DFT results

* Ba2MgS3 (P-3m1), on the lattice of Sr2MgS3: PET-OMat-S (machine-learned potential) (remark: without LO-TO splitting) ω_max(Γ) 317 cm-1